Formula & Symmetry & Case & Theory & Bulk elastic modulus [GPa] \\
\hline
Sr2NiCuP2 & P-6m2 & - & HISS & 78 \\
Gd2Pt5Si2 & P4/mmm & - & PBEsol & 170 \\
ZrFePd2 & I4/mmm & - & HSEsol & 166 \\
SrCu3Sn4O12 & Im-3 & - & MACE-MPA-0 (machine-learned potential) & 172 \\
1T-HfSe2 & P-3m1 & - & r²SCAN+D3(BJ) & 35 \\
Na$_2$FeSnS$_4$ & Fmm2 & - & PET-OMat-S (machine-learned potential) & 37 \\
Pt$_4$CoAl$_5$ & P4/mmm & in the Rh$_4$CoAl$_5$ lattice & PBEsol & 274 \\
Sr$_2$MgGa$_3$ & Cm & - & MACE-MPA-0 (machine-learned potential) & 35 \\
Nb$_3$CrAl$_2$B$_2$ & P3m1 & - & r²SCAN & 164 \\
Cu$_6$SbSn & P$\bar{6}$m2 & - & SevenNet-l3i5 (machine-learned potential) & 103 \\
ZrTa$_2$Mo$_2$C$_5$ & C2/m & - & PET-OMat-S (machine-learned potential) & 272 \\
Ba2FePbO6 & P4/mmm & - & MACE-MPA-0 (machine-learned potential) & 105 \\